Simulation summary

[LDA] NaCuI2 (space group P4/mmm): formation energy from the elements = -0.8 eV per atom
[PET-MAD-S 1.6 (machine-learned potential)] CsCl-type AuMg: formation energy from the elements = -0.6 eV per atom
[optB86b-vdW] TaMo3S8 (space group Pmm2) (remark: doubtful: it includes the strain energy of another functional's geometry): formation energy from the elements = -1.1 eV per atom
[MACE-MPA-0 (machine-learned potential)] WPtS2Se2 (space group C2/m) (remark: doubtful: it includes the strain energy of another functional's geometry): formation energy from the elements = -0.2 eV per atom
[WC] NbTi2SnO8 (space group Imm2): formation energy from the elements = -2.7 eV per atom
[PBE] ordered Hf0.25Zr0.75O2 (space group I4/mmm): formation energy from the elements = -3.4 eV per atom
[PBEsol] Rb4SnPtBr12 (space group P-3m1): formation energy from the elements = -1.2 eV per atom
[LDA] Fe5Co4Mn (space group P4/mmm): formation energy from the elements = 0.1 eV per atom
[PET-OMAD-S+D3(BJ) (machine-learned potential)] ZrSnS4 (space group P2/m): formation energy from the elements = -1.1 eV per atom
[PBE] inverse perovskite Ti3AlN: formation energy from the elements = -1.0 eV per atom
[LDA] HfZrN2O (space group Cm) (remark: doubtful: it includes the strain energy of another functional's geometry): formation energy from the elements = -2.7 eV per atom
[r2SCAN] Ta2NbC3 (space group P-3m1) (remark: doubtful: it includes the strain energy of another functional's geometry): formation energy from the elements = -0.7 eV per atom
[LDA] CaCd2PSb (space group P3m1) (remark: doubtful: it includes the strain energy of another functional's geometry): formation energy from the elements = -0.5 eV per atom
[PBEsol] ordered Sc0.5Ga0.5N (space group R-3m): formation energy from the elements = -1.1 eV per atom
[r2SCAN] ordered Ba0.5Sr0.5SnSe3 (space group Imm2): formation energy from the elements = -1.1 eV per atom
[PET-OMAD-S (machine-learned potential)] ordered Si0.5Ge0.5C2As4 (space group P-43m): formation energy from the elements = 1.8 eV per atom